DFT results

Crystal, Symmetry, Case, Method, Remark, log₁₀[Φ/(atoms m⁻¹ s⁻¹)] at 100 °C, log₁₀[Φ/(atoms m⁻¹ s⁻¹)] at 400 °C, log₁₀[Φ/(atoms m⁻¹ s⁻¹)] at 800 °C
tantalum(IV) carbide, Fm-3m, "interstitial bromine (Br_i) diffusion, lowest-energy state has Br occupying a C site with that C displaced, Br2 partial pressure 1 bar, assuming dilute solution and no compound", RPBE + harmonic transition-state theory on rescaled r²SCAN geometries and vibrations, "not checked against measurements; the small cell strains the interstitial, raising its energy; the small cell strains the saddle, raising its energy; a lower path may have been missed", -184.7, -94.7, -53.0
dinickel silicide, Pnma, "interstitial bromine (Br_i) diffusion, Br on the Si site with that atom kicked out in the ground state, along the fastest diffusion direction, [001], HBr and H2 at 1 bar each, assuming a dilute solution and no compound formation", RPBE + harmonic transition-state theory on rescaled r²SCAN geometries and vibrations, "not checked against measurements; the whole cell distorts with the interstitial, so it may depend much on the cell's size; the small cell strains the interstitial, raising its energy; the small cell strains the saddle, raising its energy; the whole cell distorts at a saddle, so it may depend much on the cell's size; one saddle of the network is mostly a move of host atoms, with an assumed prefactor; an unconverged hop may be higher; a lower path may have been missed", -96.4, -45.9, -22.5
elemental tantalum, P42/mnm, "interstitial carbon (C_i) diffusion, along the fastest axis, almost isotropic, CH4 and H2 partial pressures of 1 bar each, dilute-solution approximation, compound formation neglected", RPBE + harmonic transition-state theory on rescaled r²SCAN geometries and vibrations, "the same calculation in r2SCAN missed its lab check on diffusivities; beyond the dilute limit, so only a formal value", 10.2, 18.0, 21.8